First-principles data

Compound & Space group & Case & Method & Remark & Substitution energy [eV] \\
\hline
Bi3SbTe6 & Cm & As at the Te position (site 1 of 6), 1 in 18 & PET-OMat-S+D3(BJ) (machine-learned potential) & - & 0.7 \\
Hf2S2SeTe & P3m1 & Cl at the Te position, 1 in 4 & r2SCAN+D3(BJ) & - & -1.3 \\
CrCuBr4 & P2/m & Te at the Br position (next to 1 Cr and 2 Cu), 1 in 16 & r2SCAN & doubtful: it includes the strain energy of another functional's geometry & 1.2 \\
MoP2 & P63/mmc & Ta substituting for Mo, 1 in 8 & PBE & - & 0.0 \\
PdCaBr6 & R-3 & Ir at the Pd position, 1 in 4 & PBE & - & 0.0 \\
MoTaSe3Te & P3m1 & N at the Se position (site 1 of 3), 1 in 12 & PET-OMAD-S (machine-learned potential) & doubtful: it includes the strain energy of another functional's geometry & -0.1 \\
AlCuCo & F-43m & Pd at the Cu position, 1 in 8 & MACE-MPA-0 (machine-learned potential) & - & -0.7 \\
NbNiSi & F-43m & Mn substituting for Nb, 1 in 8 & MACE-MPA-0 (machine-learned potential) & - & 0.0 \\
VWS4 & P-6m2 & Ta at the W position, 1 in 4 & PBE+D3(BJ) & - & -0.5 \\
V3TiO8 & C2/m & Bi at the vanadium position (site 2 of 2), 1 in 9 & r2SCAN & doubtful: it includes the strain energy of another functional's geometry & 5.0 \\
AlGaIn4As6 & P3m1 & Si at the In position (site 3 of 4), 1 in 12 & LDA & - & 0.8 \\
PbSO3 & P2_1/m & Ga at the Pb position, 1 in 6 & PBEsol & - & 1.7 \\
ZrSiC2 & R3m & In at the Si position, 1 in 7 & MACE-MPA-0 (machine-learned potential) & - & 0.3 \\
NaLiAg2Cl4 & Pmm2 & Cd substituting for Li, 1 in 4 & r2SCAN & - & 3.2 \\
OsPtLi2O6 & R-3 & vanadium at the Os position, 1 in 4 & PET-OMAD-S (machine-learned potential) & - & -4.4 \\
TlPF6 & R-3m & K substituting for Tl, 1 in 4 & PET-OMat-S (machine-learned potential) & - & -2.2 \\